Computed values

r²SCAN+D3(BJ) predicts that Ga4Se3S (P63mc) (+2.4% uniaxial strain along [1-100]) has a unit-cell parameter a of 3.774 angstrom, a c lattice constant of 31.63 angstrom, a mass per unit volume of 4.733 g/cm³, a mean nearest-neighbor separation of 2.423 angstrom, a shortest Se nearest-neighbour distance of 2.448 angstrom and a longest Se bond length in the first coordination shell of 2.466 angstrom.
HSE06 gives PbMgPF (P4/nmm, No. 129) a theoretical lowest direct band-gap energy E_dir of 1.195 eV.
MACE-MPA-0 (machine-learned potential) gives YReFe4 (F-43m, No. 216) a ΔEf of 0.1 eV atom⁻¹.
HSE06 predicts that AuAg2Sn4 (C2/m) (+3% biaxial strain in the (001) plane, other dimensions held) has an electronic density of states near the Fermi level (within about 0.2 eV) of 0.349 states/eV per atom.